{"compound": "ScIn2N3", "space_group": "P3m1, trigonal", "method": "GGA-PBEsol", "remark": "doubtful", "directionally averaged hole effective mass (harmonic mean) [m_0]": 0.711}